According to GGA-PBEsol, the (11-20) surface of HfTa (R-3m) (6.1 Å film) has an average nearest-neighbor distance of 2.808 Å, a slab thickness between the outermost nuclei of 4.640 Å and a smallest interatomic separation of 2.703 Å.